Computed values

Calculations on interstitial H near the interface of pseudomorphic Si₀.₅Ge₀.₅ on Si(001) (6.8 Å into Si from interface 1, 2 Si bonds at q = +1, 1 Si bonds at q = -1) with HSE06 (remark: one site in one model; a metastable level; this method missed its lab check) yield an ET,vert(+1→0) − EV(Si₀.₅Ge₀.₅) of 0.45 eV, an E(q = 0, geometry of q = +1) − E(q = 0, relaxed geometry) of 0.04 eV, an ET,vert(0→+1) − EV(Si₀.₅Ge₀.₅) of 0.36 eV, an E(q = +1, geometry of q = 0) − E(q = +1, relaxed geometry) of 0.04 eV and a ΔQ between the relaxed geometries of charge states +1 and 0 of 0.8 amu^½ Å.